DFT results

Crystal	Case	Theory	Remark	Result
zinc-blende gallium monoarsenide	point defect Al_Ga, charge-neutral	PBEsol (partly with r2SCAN force constants) + T-matrix and Boltzmann transport	the same calculation in r2SCAN missed its lab check	concentration of defects at which the phonon thermal conductivity at 300 K falls by 10% 9.1e+19 cm^-3
rhombohedral antimony tritelluride	point defect Taᵢ	DD-RSH-CAM	an unsure finite-size correction; a lower state may be missing; spin-orbit coupling matters here, and is left out; a less sure level; less sure for a partly filled d or f shell; a charge may not be stable; this method missed its lab check	(3+/2+) level relative to the valence band maximum 0.09 eV; (3+/2+) level's depth below the conduction band minimum 0.19 eV
gaseous ScCl2(SH)	name: dichloro(sulfanyl)scandium	B2GP-PLYP-D3(BJ)//ωB97X-D3(BJ)	not checked against measurements	ionisation energy (vertical) 10.21 eV; adiabatic ionization energy 9.59 eV; EA_vert 1.38 eV; EA (adiabatic) 1.63 eV; anion vertical electron detachment energy (VEDE) 1.86 eV
amorphous In-Ga-Zn-O (In:Ga:Zn = 1:1:2)	O atom (bonded to 1 In, 1 Ga and 1 Zn at 1.83 to 2.07 Å), no defects, quench #5	r2SCAN with semicore states	such values missed their lab check; a learned potential made the glass	¹⁷O C_Q 5.70 MHz